Computed values

LAK on r2SCAN geometries gives an O atom (bonded to 1 Ga and 2 Zn; 3.97 Å from the defect) at an O vacancy holding two H (charge +2; as one H on metal and a hydroxyl; the missing O was bonded to 2 In and 1 Ga; nearest metals Ga at 1.9 Å, In at 2.0 Å, In at 2.3 Å, Ga at 3.3 Å and Zn at 3.6 Å) in InGaZnO4 quenched into the amorphous state at 3 K ps⁻¹ (remark: such values missed their lab check; a learned potential made the glass) a ¹⁷O C_Q of 4.33 MHz.

LAK on r2SCAN geometries predicts that an O atom (bonded to 2 In and 2 Zn at 1.98 to 2.20 Å) in amorphous InGaZnO_x (In/Ga/Zn molar ratio 5/1/3) (defect-free, melt-quenched sample 1) (remark: such values missed their lab check; a learned potential made the glass) has a ¹⁷O C_Q of 2.28 MHz.

HSE06 on r2SCAN geometries gives an O atom (neighbours In at 2.14 Å (which has 5 O), In at 2.19 Å (6 O), In at 2.23 Å (6 O), In at 2.26 Å (6 O); 2.36 Å from the defect) at an O vacancy (charge +2; the missing O was bonded to 2 In and 1 Ga; nearest metals In at 2.1 Å, Ga at 2.5 Å, In at 2.6 Å, In at 3.2 Å and In at 3.3 Å) in amorphous In-Ga-O with In:Ga = 1:1 (remark: such values missed their lab check; a learned potential made the glass; includes a lasting rearrangement of the glass) a ¹⁷O C_Q of -2.03 MHz and an EFG asymmetry parameter η of 0.13.

DFT-r2SCAN gives an O atom (bonded to 1 In and 3 Zn; 3.80 Å from the defect) at an O vacancy holding two H (charge +2; as one H on metal and a hydroxyl; the missing O was bonded to 4 Zn; nearest metals Zn at 2.0 Å, Zn at 2.3 Å, Zn at 2.3 Å, Zn at 2.3 Å and Zn at 3.5 Å) in amorphous InGaZnO_x (In/Ga/Zn molar ratio 1/1/4) (remark: such values missed their lab check; a learned potential made the glass) a ¹⁷O C_Q of -2.43 MHz and an EFG asymmetry parameter η of 0.78.